Simulation summary

formula & symmetry & theory & energy of mixing from Ba2La2O2S3 and Ba2La2O2Se3 in the C2/m structure [meV/atom] \\
\hline
La$_{2}$Ba$_{2}$O$_{2}$SeS$_{2}$ & No. 12 & LDA & 19.49 \\